Simulation summary

r²SCAN+D3(BJ) predicts that Zr2VSe5S in Cm, #8 has a formation energy of -1.32 eV/atom.